First-principles data

[HSE06-D3//r²SCAN+rVV10] 2,2,6,6-tetramethyl-3,5-heptanedione (enol) adsorbed on α-cristobalite SiO2(101) with 2.4 OSiMe3 and 2.4 OH per nm², coverage 0.61 per nm², intact (remark: not checked against measurements; one of several forms of this termination): energy of adsorption, negative when adsorption is favorable = -0.82 eV
[rev-vdW-DF2//r²SCAN+rVV10] hydroxylated monoclinic HfO2(-111) (2.3 terminal OH and 2.3 bridging OH per nm²) with adsorbed H2Se, coverage 0.76 per nm², intact (remark: not checked against measurements; at best metastable, as a reacted form is lower in r2SCAN+rVV10): energy of adsorption, negative when adsorption is favorable = -0.63 eV
[r²SCAN+rVV10] H2S adsorbed on Si(111), with one Cl on each top Si atom, coverage 0.87 per nm², intact (remark: not checked against measurements): energy of adsorption, negative when adsorption is favorable = -0.15 eV
[RPBE-D3//r²SCAN+rVV10] Te(iPr)2 adsorbed on hydroxylated α-Al2O3(0001), with 15.3 bridging OH per nm², coverage 0.73 per nm², intact (remark: not checked against measurements): energy of adsorption, negative when adsorption is favorable = -0.82 eV
[RPBE-D3//r²SCAN+rVV10] MeSO3H adsorbed on β-Si3N4(0001) with 6.0 F and 6.0 NH per nm², coverage 0.67 per nm², intact (remark: not checked against measurements): energy of adsorption, negative when adsorption is favorable = -0.65 eV